DFT results

| formula | system | method | remark | distance from the Ni solute to the nearest Ti atom [Å] | distance from the Ni solute to the nearest Rh atom [Å] | Hirshfeld-projected local moment on the Ni impurity atom [μ_B] | Voronoi atomic volume of segregated Ni [Å^3] |
|---|---|---|---|---|---|---|---|
| Ni at the coincidence interface of Rh(111) with Ti(0001) | most stable site, one solute atom per 1.00 nm², matched at 16:13 surface cells, rotated by 13.9°, Ti strained by 1.6% and 1.6% | r²SCAN | an idealized interface, with no sites tried inside the Ti; a lower structure may exist | 2.27 | 2.50 | 0.00 | 12.8 |